DFT results

ωB97M-V/C-PCM//B3LYP-D4 run on aqueous cleavage of the Si-O bond of Si(C2H5)(OH)2-OSiH3 (a cluster model of a low-k film or a silane's monolayer) by F⁻, associative pathway, 3 additional explicit waters, etchant concentration 1 mol/L (remark: this method missed its lab check) finished: largest free energy barrier at 25 °C measured from the reactants or any preceding minimum = 64.7 kJ mol⁻¹, log10 of the Eyring rate constant per bond (s⁻¹) at 25 °C and 1 M etchant = 1.5
LC-ωPBE-D3(BJ)/SMD//B3LYP-D4 run on aqueous cleavage of the B-N bond of B(OH)2-NHBH2 (a cluster model of boron nitride) by water (helped by H3PO4), 3 additional explicit waters, etchant concentration 1 mol/L, associative mechanism, alternative to the lowest-energy path located (remark: this method missed its lab check) finished: largest free energy barrier at 25 °C measured from the reactants or any preceding minimum = 81.3 kJ mol⁻¹
r2SCAN-D4/SMD//B3LYP-D4 run on wet-chemical oxidation of SiGe by aqueous H2O2 as modeled at the Si-Si bond of the SiH2(OH)-Si(SiH3)2GeH3 cluster, with 3 extra water molecules treated explicitly, 1 mol L⁻¹ etchant, oxidation via a multistep mechanism (remark: this method missed its lab check) finished: largest free energy barrier at 25 °C measured from the reactants or any preceding minimum = 61.1 kJ mol⁻¹, log10 of the Eyring rate constant per bond (s⁻¹) at 25 °C and 1 M etchant = 2.1
r2SCAN-D4/SMD//B3LYP-D4 run on splitting of the silicon model compound SiH(SiH3)(OH)-SiH3 at the Si-Si bond by the HF2⁻ anion in water, 3 additional explicit waters, etchant concentration 1 mol/L, associative mechanism, alternative to the lowest-energy path located (remark: this method missed its lab check) finished: largest free energy barrier at 25 °C measured from the reactants or any preceding minimum = 72.9 kJ mol⁻¹
r2SCAN-D4/SMD//B3LYP-D4 run on Si–N scission of a water-solvated silicon nitride cluster (Si(NHSiH3)(OH)2-NHSiH3) by HF in combination with the H3O⁺ cation, microsolvated by 3 additional H2O, c(preassociated etchant) = 1 mol/L, associative path (remark: this method missed its lab check; rough, as its top isn't a saddle; ωB97M-V's Si-N barriers are far below those from measured etch rates) finished: largest free energy barrier at 25 °C measured from the reactants or any preceding minimum = 32.5 kJ mol⁻¹, log10 k (Eyring, per bond, k in s⁻¹, 25 °C, 1 M preassociated etchant) = 7.1
r2SCAN-D4/SMD//B3LYP-D4 run on the aqueous cleavage of the Si-O bond of Si(OSiH3)F2-OSiH3 (a cluster model of SiO2) by H3PO4, 3 further explicit waters, etchant at 1 mol/L, associative path (remark: this method missed its lab check) finished: largest free energy barrier at 25 °C measured from the reactants or any preceding minimum = 54.8 kJ mol⁻¹, log10 of the Eyring rate constant per bond (s⁻¹) at 25 °C and 1 M etchant = 3.2
LC-ωPBE-D3(BJ)/SMD//B3LYP-D4 run on aqueous cleavage of the Si-O bond of Si(OH)3-OAl(OH)3⁻ (a cluster model of a silicate of Al) by HF, 3 additional explicit waters, etchant concentration 1 mol/L, associative mechanism, alternative to the lowest-energy path located (remark: this method missed its lab check; the metal has fewer neighbors than in many solids, so may react far more easily than its film; the metal may hold too few waters; forms with a further bridge, which can be much lower, were left out) finished: largest free energy barrier at 25 °C measured from the reactants or any preceding minimum = 72.2 kJ mol⁻¹
ωB97M-V/SMD//B3LYP-D4 run on the aqueous cleavage of the Al-O bond of Al(OH)2(H2O)-OAl(OH)2(H2O) (a cluster model of Al2O3) by water, 3 further explicit waters, in pure water, hydrolysis (remark: this method missed its lab check; the metal has fewer neighbors than in many solids, so may react far more easily than its film; the metal may hold too few waters; ωB97M-V's barriers on metals are below measured ones; forms with a further bridge, which can be much lower, were left out) finished: largest free energy barrier at 25 °C measured from the reactants or any preceding minimum = 36.7 kJ mol⁻¹, decadic logarithm of the Eyring–Polanyi rate per bond in s⁻¹ at 25 °C in neat water = 6.4
r2SCAN-D4/SMD//B3LYP-D4 run on aqueous cleavage of the Si-N bond of Si(OSi(OH)3)(OH)2-NHSiH3 (a cluster model of nitride with silica on it) by water, 3 additional explicit water molecules, pure water, associative pathway, not the lowest one found (remark: this method missed its lab check; ωB97M-V's Si-N barriers are far below those from measured etch rates) finished: largest free energy barrier at 25 °C measured from the reactants or any preceding minimum = 76.8 kJ mol⁻¹
ωB97M-V/SMD//B3LYP-D4 run on H3PO4-facilitated splitting of the B(OH)F-OSi(OH)3 cluster (borosilicate glass model) at its B-O linkage by a water molecule in aqueous medium, associative pathway, 3 additional explicit waters, etchant concentration 1 mol/L (remark: this method missed its lab check) finished: free energy of activation ΔG_act (25 °C, max. rise from reactants or any prior minimum, even off-path) = 58.3 kJ mol⁻¹, log10 of the Eyring rate constant per bond (s⁻¹) at 25 °C and 1 M etchant = 2.6, base-10 logarithm of the second-order rate constant per bond in L/(mol·s) from the Eyring equation at 25 °C and infinite dilution = 4.3
PBE0-D3(BJ)/SMD//B3LYP-D4 run on cleavage of the Si-H bond in SiH3-H by aqueous F⁻, associative pathway, 3 additional explicit waters, etchant concentration 1 mol/L (remark: this method missed its lab check) finished: largest free energy barrier at 25 °C measured from the reactants or any preceding minimum = 100.2 kJ mol⁻¹, log10 of the Eyring rate constant per bond (s⁻¹) at 25 °C and 1 M etchant = -4.8
PBE0-D3(BJ)/SMD//B3LYP-D4 run on wet chemical oxidation of the Si-Si bond in silicon (cluster model Si(OH)3-SiH3) by aqueous HO2⁻, with 2 extra water molecules treated explicitly, 1 mol L⁻¹ etchant, oxidation via a multistep mechanism (remark: this method missed its lab check) finished: largest free energy barrier at 25 °C measured from the reactants or any preceding minimum = 31.1 kJ mol⁻¹, log10 of the Eyring rate constant per bond (s⁻¹) at 25 °C and 1 M etchant = 7.4
DLPNO-CCSD(T)/CBS//B3LYP-D4 plus ωB97M-V/SMD solvation run on F⁻-induced Si–N bond scission in Si(NH2)2F-NHSiH3 (a cluster representing silicon nitride) in water, 2 additional H2O treated explicitly, etchant at 1 mol dm⁻³, associative route as a second alternative to the lowest found (remark: this method missed its lab check; ωB97M-V's Si-N barriers are far below those from measured etch rates) finished: largest free energy barrier at 25 °C measured from the reactants or any preceding minimum = 75.2 kJ mol⁻¹
r2SCAN-D4/SMD//B3LYP-D4 run on aqueous-phase Si–N bond breaking by H3PO4 in silicon nitride modeled by the Si(NHSiH3)(NH2)2-NH2 cluster, associative pathway, 3 additional explicit waters, etchant concentration 1 mol/L (remark: this method missed its lab check; ωB97M-V's Si-N barriers are far below those from measured etch rates) finished: largest free energy barrier at 25 °C measured from the reactants or any preceding minimum = 38.3 kJ mol⁻¹, log10 of the Eyring rate constant per bond (s⁻¹) at 25 °C and 1 M etchant = 6.1
PBE0-D3(BJ)/SMD//B3LYP-D4 run on the aqueous cleavage of the Si-N bond of Si(NH2)3-NH2 (a cluster model of silicon nitride) by OH⁻, 3 further explicit waters, etchant at 1 mol/L, associative path (remark: this method missed its lab check; ωB97M-V's Si-N barriers are far below those from measured etch rates) finished: largest free energy barrier at 25 °C measured from the reactants or any preceding minimum = 73.6 kJ mol⁻¹, log10 of the Eyring rate constant per bond (s⁻¹) at 25 °C and 1 M etchant = -0.1
r2SCAN-D4/SMD//B3LYP-D4 run on Si–N scission of a water-solvated silicon nitride cluster (Si(NH2)2F-NHSiH3) by HF in combination with the H3O⁺ cation, associative route in 1 M pre-associated etchant with 3 extra explicit solvent waters, an alternative to the lowest-lying route located (remark: this method missed its lab check; ωB97M-V's Si-N barriers are far below those from measured etch rates) finished: largest free energy barrier at 25 °C measured from the reactants or any preceding minimum = 26.8 kJ mol⁻¹